Calculated properties

SnGeSTe (Pm), nanosheet, 2-layer by HSE → theoretical smallest direct gap 1.009 eV, hole mass (harmonic mean over directions) 0.198 m_e
YNbN2O(010) surface (Pmc21), 12.3 Å thick layer by HISS → theoretical band gap 3.44 eV
brownmillerite dicalcium aluminate, Zr replacing Ca, substituted fraction x = 1/8 by BEEF-vdW (remark: doubtful: it includes the strain energy of another functional's geometry) → substitution energy 3.54 eV
As2Se3 (C2/m), Te substituting for As (6-fold site), 1 in 12 by SevenNet-l3i5 (machine-learned potential) (remark: doubtful: it includes the strain energy of another functional's geometry) → substitution energy 0.52 eV